compound; space group; case; theory; remark; highest optical phonon frequency at Γ [1/cm]
Hg3Zn5S5Se3; P3m1; +1.2% biaxial strain in the (0001) plane; PET-OMAD-S (machine-learned potential); without LO-TO splitting; 319
AuLa2Sb; P4/mmm, no. 123; -; AM05; without LO-TO splitting; 155
Al5CuNbTi; P4/mmm, no. 123; -; PBEsol; without LO-TO splitting; 356
HCdOF; Pnma; -; r2SCAN; without LO-TO splitting; 3670
CdZnSSe; P3m1; -; r2SCAN; without LO-TO splitting; 325
AcMgGeBr; R-3m, no. 166; -; r2SCAN+D3(BJ); without LO-TO splitting; 281
AlKSbH; R3m, no. 160; -1% biaxial strain in the (0001) plane; PBEsol; without LO-TO splitting; 1547
Zn3Hg3SeTe5; P3m1, no. 156; -; PBEsol; without LO-TO splitting; 188